When tetragonal PbBaO2 (P4/mmm) is calculated with PBEsol, the energy of formation is -1.81 eV per atom. We ran PBEsol+SOC on trigonal In3Fe2 (P-3m1) (+1% biaxial strain in the (0001) plane) and found that its density of states within about 0.2 eV of the Fermi level is 0.568 states/eV per atom, its largest spin moment on one atom is 2.253 μB and its largest orbital moment on one atom, in size is 0.101 μB.